Computed values

With r²SCAN-D4//ωB97X-D3(BJ), we obtain for gaseous HfCp(NMe2) (name: (cyclopentadienyl)(dimethylamido)hafnium) an electronic energy of the triplet relative to the singlet of -0.01 eV.
Calculations on the reaction O-H* + AlMe2Cl → O-AlMeCl* + CH4 (first ligand exchange) on hydroxylated alpha-Al2O3 (0001) surface with 15.3 bridging OH groups per square nanometre (surface cell area 1.37 nm²) with ωB97M-V//r²SCAN+rVV10 (remark: not checked against measurements) yield an adsorption energy before reaction (negative if bound) of -2.00 eV, a reaction energy (from the separated reactants to the separated products) of -2.60 eV, a reaction energy (from the separated reactants to the separated products, at the best site found) of -3.06 eV, a reaction energy (from the separated reactants to the adsorbed products, before desorption) of -2.83 eV and a desorption energy of the gaseous product of 0.23 eV.
With r²SCAN with semicore states, we obtain for an O atom (bonded to 2 Ga and 1 Zn at 1.83 to 1.96 Å) in a-InGaZnO4 at a low density of 5.24 g/cm³ (quenched structure 2, no defects) (remark: such values missed their lab check; a learned potential made the glass) a quadrupole coupling C_Q of ¹⁷O of -4.46 MHz.
With RPBE//PBE0-D3(BJ), we obtain for the gas-phase reaction SiBr3I → SiBr2I + Br (remark: not checked against measurements) a reaction enthalpy at 298 K of 308.6 kJ/mol.
With r²SCAN on r²SCAN+rVV10 geometries, we obtain for a Si atom (in C3H7Cl2Si; bonded to C and 2 Cl, and to Si of the surface) of the adsorbed product of the step Si-H* + Si(nPr)Cl3 → Si-Si(nPr)Cl2* + HCl on H-terminated Si(100)-(2×1) (one H per dimer atom) (coverage = 0.85/nm2) (remark: the product may have lower forms) a Bader charge of Si (ground state) of 1.96 e, a Bader charge of Si (with the core hole, counting its charge) of 1.11 e and an adsorbate's gain of Bader electrons with the core hole (which overstates the charge transfer) of 0.69.
Calculations on the reaction Ni(PEt3)* + 2 Cl* → Ni vacancy + NiCl2(PEt3)(g) at a top Ni atom (originally bonded to 5 Cl) on NiCl2(10-14) slab (surface unit cell of 1.44 nm²) with HSE06-D3(BJ)//r²SCAN+rVV10 (remark: not checked against measurements; a structure isn't fully relaxed; another spin state is close in energy) yield a desorption energy of the etch product of 3.57 eV.
Calculations on an O atom (bonded to 2 In, 1 Ga and 1 Zn; 3.39 Å from the defect) at an O vacancy holding two H (charge +2; as one H on metal and a hydroxyl; the missing O was bonded to 2 In and 1 Zn; nearest metals In at 1.9 Å, Zn at 2.3 Å, In at 2.6 Å, Ga at 2.9 Å and Ga at 3.3 Å) in amorphous oxide with a metal composition of In:Ga:Zn = 3:2:1 with r2SCAN meta-GGA (remark: not checked against measurements; a learned potential made the glass; without the cell's charged background, about 0.2 eV higher per unit of positive charge; with the core hole its sign may differ) yield an initial-state O 1s binding-energy shift (relative to its element's mean in the defect-free film) of 0.12 eV and an initial-state O 1s binding-energy shift (relative to the same atom without the defect) of 0.59 eV.
With HSE06-D3(BJ)//r²SCAN+rVV10, we obtain for the reaction Cl* + H* → HCl(g) (recombinative desorption) at the two atoms of one dimer (Si-Cl and Si-H) on otherwise hydrogen-covered Si0.25Ge0.75(001)-(2×1) surface (surface cell area 2.51 nm²) (remark: not checked against measurements; one random arrangement of the alloy) a reaction energy (to the separated products) of 2.96 eV, a reaction energy (to the adsorbed products, before desorption) of 2.63 eV and a desorption energy of the gaseous product of 0.32 eV.
Calculations on C on N's site in Si2ON2 in Cmc21 with r²SCAN with HSE06 band edges (remark: this method missed its lab check) yield a lowest stable charge of -1 e.
Calculations on the gas-phase abstraction Al(CH3CH(CH3)O)(CH3)2 + OH → Al(CH3CH(CH2)O)(CH3)2 + H2O with ωB97X-D3(BJ) yield an activation entropy at 298 K and 1 bar (from separated reactants, doublet path) of -176.4 J/(mol K) and a zero-point contribution to the activation enthalpy (from separated reactants, doublet path) of -3.8 kJ/mol.
With transition-state theory on r²SCAN+rVV10, we obtain for the etch step *MoOCl + *Cl → MoOCl2(g) (the Mo is an adatom, and takes Cl from the terrace) on Mo(110) with 5.4 Cl/nm² on the terrace (surface unit cell of 1.12 nm²) (remark: not checked against measurements; the products lie above the transition state) a log10 of the rate constant of crossing the barrier in s⁻¹ (25 °C) of 7.3, a log10 of the rate constant of crossing the barrier in s⁻¹ (250 °C) of 9.8 and a log10 of the rate constant of crossing the barrier in s⁻¹ (600 °C) of 11.1.
With r2SCAN meta-GGA, we obtain for interstitial boron at a coherent (111) twin boundary in iridium (Ir) in Fm-3m, cubic (remark: not checked against measurements) a segregation energy (on the lowest site in the fault, negative if bound) of 0.213 eV and a segregation energy (on the lowest site near the fault, negative if bound) of 0.053 eV.
With r²SCAN+rVV10, we obtain for wurtzite GaN with Mg on 18.8% of the cation sites and compensating vacancies on 6.25% of the N sites (no applied stress, one SQS realization with cell contents Ga39Mg9N45) a mean Bader charge of Ga of 1.63 e, a mean Bader charge of Mg of 1.68 e and a mean Bader charge of N of -1.74 e.
Calculations on a Pca2_1 HfO2(111) ferroelectric capacitor with Al(111) electrodes under short-circuit boundary conditions (6 cation planes thick, fcc Al strained to fit the film, abrupt single-domain model, polarization counted from cubic fluorite, at the interface that the polarization points away from) with r²SCAN+rVV10 (remark: not checked against measurements) yield an areal density of contacts from the film's O to the electrode's Al of 6.7 per nm², a shortest length of contacts from the film's O to the electrode's Al of 1.81 Å, a mean length of contacts from the film's O to the electrode's Al of 1.86 Å, an areal density of contacts from the film's Hf to the electrode's Al of 22.3 per nm², a shortest length of contacts from the film's Hf to the electrode's Al of 3.34 Å and a mean length of contacts from the film's Hf to the electrode's Al of 3.42 Å.
With HISS, we obtain for V_O in α-quartz silica in P3221, trigonal (total magnetic moment 1 μB for q = +1 and 0 μB for q = 0, metastable configuration at q = +1) (remark: one charge is never the lowest (negative U); such values missed their lab check) a vertical emission energy if radiative (electron capture at charge +1) of 4.33 eV, a vertical photoionization energy (electron release from charge 0) of 8.72 eV, a vertical emission energy if radiative (hole capture at charge 0) of 0.25 eV and a vertical photoionization energy (hole release from charge +1) of 4.64 eV.
With r²SCAN-D4//ωB97X-D3(BJ), we obtain for the polar dissociation of an isolated AsH(NH2) molecule to AsH⁺ and NH2⁻ by electron impact (remark: not checked against measurements) a thermochemical threshold energy at 0 K of 11.92 eV.